Simulation summary

1. As1 Be4 P3 Ra2 (No. 38): TASK calculated E_gap 1.2 eV